Computed values

Sb2Te3, recoiling Te atom, tetradymite structure, 6-fold coordinated by Sb, 140-atom supercell at 0 K, r2SCAN+rVV10 lattice constants, recoil ~3° from [11-20] and 45° from a bond direction, impact parameter 0.2 Å with the Te atom 4.3 Å ahead, single trajectory at 22.6 eV recoil energy by r2SCAN molecular dynamics → PKA displacement magnitude Δr(t = 6.85 fs) 0.40 Å, PKA displacement magnitude Δr(t = 10.74 fs) 0.62 Å, PKA displacement magnitude Δr(t = 16.67 fs) 0.96 Å, PKA displacement magnitude Δr(t = 24.96 fs) 1.41 Å, PKA displacement magnitude Δr(t = 36.4 fs) 1.96 Å, PKA displacement magnitude Δr(t = 55.67 fs) 2.57 Å